Calculated properties

HSE06 ΔSCF on r2SCAN+rVV10 geometries run on monoclinic HfO2(-111) fluorinated to 18.3 F atoms/nm², O atom (bonded to H and O) of intact adsorbed H2O2, adsorbed at a surface density of 0.76 × 10¹⁴ per cm² (remark: not checked against measurements; the surface is metastable, as it has a lower form; a bond of the surface opens; less sure, as electrons probably drifted into a level that the hole pulls down) finished: O 1s core-electron binding energy shift (ΔCEBE) from the O with bonded neighbours H and O in H2O2 vapour = 0.70 eV